Calculated properties

At the r²SCAN level, CeNiSb2 in P21/m shows a magnetisation of 0.003 T and a spin polarisation at Fermi level of 0.0 %. According to r²SCAN, K4Pa3Si4O17 in C2/m has a magnetisation of 0.024 T. According to r2SCAN+U, Cs2CrPu3O12 in C2/m has a magnetisation of 0.30 T. At the r2SCAN+U level, Cu3Co3Te2O12 in I213 shows a magnetisation of 0.32 T. At the r2SCAN+U level, Y2Mo2O7 in I41/a shows a magnetisation of 0.34 T. At the r²SCAN level, Li3Mg2NpO6 in C2/m shows a magnetisation of 0.19 T. At the r2SCAN+rVV10 level, RaEuAgS3 in C2/m shows a magnetisation of 0.45 T and a spin polarisation at Fermi level of 90 %. According to r²SCAN, CrCoAl5 in P4/mmm has a magnetisation of 0.38 T and a spin polarisation at Fermi level of 2 %. At the r²SCAN level, SrCo4B4 in P42/n shows a magnetisation of 0.25 T and a spin polarisation at Fermi level of 85 %. At the r²SCAN level, Sr2PdInO6 in P21/c shows a magnetisation of 0.089 T and a spin polarisation at Fermi level of -92 %. According to r2SCAN+U, Ca2FeO4 in I41/acd has a magnetisation of 0.56 T and a spin polarisation at Fermi level of 100 %. At the r2SCAN+U+rVV10 level, KCoFe2Cl8 in P1 shows a magnetisation of 0.23 T. According to r²SCAN, Zr3Ni12Al in P4/mmm has a magnetisation of 0.013 T and a spin polarisation at Fermi level of -56 %. At the r²SCAN level, CoNi3Pt in P21/m shows a magnetisation of 0.93 T and a spin polarisation at Fermi level of -76 %. According to r2SCAN+U, Li3Fe3O8 in C2/m has a magnetisation of 0.94 T. According to r2SCAN+U, Mg3FeSi2O8 in P21/c has a magnetisation of 0.32 T.